Computed values

Calculations on the (100) surface plane of TiNbSi₃Sb (space group #63) with PET-MAD yield a ΔE_ads of undissociated H₂ (relaxed and computed with an ML potential) of -0.53 eV.